Simulation summary

formula  space group  case  theory  result
Co<sub>4</sub>(HPO<sub>2</sub>Cl)(H<sub>2</sub>PO<sub>2</sub>)<sub>3</sub>Cl<sub>4</sub>·4H<sub>2</sub>O  P1  -  r²SCAN+U+rVV10  largest atom-resolved magnetic moment 2.61 Bohr magnetons; magnetization 0.00 T; energy advantage of parallel spin alignment over the best alternative arrangement -4 meV per magnetic atom
Ti<sub>2</sub>W<sub>2</sub>AlC<sub>3</sub>  P6<sub>3</sub>/mmc  neutral Al monovacancy, Al-rich  r²SCAN  defect formation energy 1.73 eV
MgSc<sub>2</sub>ZrTe<sub>6</sub>  P-31m  -  r²SCAN+rVV10  modulus of elasticity in shear 22 GPa; Young's modulus of elasticity 54 GPa
wolframite-type ScTaO<sub>4</sub>  P2/c  -  r²SCAN  energy gain upon hole self-trapping 0.60 eV; self-trapped hole level depth 1.76 eV